{"compound": "Hf4S4Te3Se", "space_group": "Cm", "method": "MACE-MPA-0 (machine-learned potential)", "remark": "doubtful: it includes the strain energy of another functional's geometry", "energy of mixing ΔE_mix (reference states: HfSSe and HfSTe, both in space group P21/m) [meV per atom]": 2.185}